Crystal & System & Theory & Remark & ⁶⁷Zn quadrupolar coupling constant C_Q [MHz] & Electric field gradient asymmetry parameter \\
\hline
amorphous InGaZnO4 quenched at 270 K/ps & Zn atom (bonded to 4 O; 3.89 Å from the defect) at an O vacancy holding one H (charge +1; as H on metal; the missing O was bonded to 2 In, 1 Ga and 1 Zn; nearest metals Ga at 1.8 Å, In at 2.2 Å, In at 2.3 Å, Zn at 2.4 Å and In at 3.6 Å) & r²SCAN & such values missed their lab check; a learned potential made the glass & 27.1 & 0.29 \\